Calculated properties

[DFT (r2SCAN)] fluorine substituting for oxygen in amorphous InGaZnO4 generated with a cooling rate of 270 K/ps, Fermi level at the conduction band minimum, against ½F2 and ½O2 (remark: a learned potential made the glass; not checked against measurements): SD of E_form over sites (charge state +1) = 0.34 eV